Mn3Zn2Ge5 in No. 63 by r2SCAN -> maximum on-site magnetic moment 3.63 μ_B, FM stabilisation energy against the most favourable competing order -82 meV per magnetic atom
BaSnSb2S6 in No. 11 by r²SCAN+rVV10 -> calculated Eg 0.58 eV
ZnCr2ZrSe6 in No. 8 by r²SCAN+rVV10 (remark: the magnetic order is undecided) -> magnetization M 0.60 μB per atom
RbNaCoMnSe3 in No. 5 by r2SCAN -> density ρ 3.73 g/cm³, E_compound − E_competing phases 40 meV/atom, cohesive energy per atom 3.44 eV per atom
Cu5FeAlRh5O13 in No. 156 by r²SCAN+U -> ΔHf -1.20 eV per atom
Cr2N in P-31m by r2SCAN -> maximum on-site magnetic moment 1.99 μ_B, saturation magnetic polarisation Js 0.00 T, absolute value of the spin polarization at EF 0.00 %, FM stabilisation energy against the most favourable competing order -217 meV per magnetic atom
SrCdHf2O6 in P42/nmc by r2SCAN -> ΔHf -3.22 eV per atom
MoSiO5 in P4/n by HSE06 -> calculated smallest valence-to-conduction band separation at the same k-point 3.88 eV
KFe5Ti5F36 in P2/m by r²SCAN+U -> ΔHf -3.15 eV per atom
ScCoBi7 in No. 194 by r²SCAN+rVV10 (remark: the magnetic order is undecided) -> magnetization M 0.00 μB per atom
MnFe4W3O16 in No. 5 by r²SCAN+U -> maximum on-site magnetic moment 4.09 μ_B, saturation magnetic polarisation Js 0.00 T, FM stabilisation energy against the most favourable competing order -98 meV per magnetic atom
Y2SbO5 in P21 by r²SCAN+rVV10 -> density ρ 5.81 g/cm³, E_compound − E_competing phases 50 meV/atom, cohesive energy per atom 6.31 eV per atom
GaGeO4(CO2) in No. 59 by r²SCAN+rVV10 -> V/N 12.9 Å³ per atom
Mn2Au3Si in No. 194 by r2SCAN -> ΔHf -0.17 eV per atom
tungsten diboride in No. 166 by r2SCAN -> shear modulus μ 256 GPa, Young's modulus 607 GPa
molybdenum monoboride in No. 141, (110) facet by r2SCAN -> E_surf 2.80 J/m²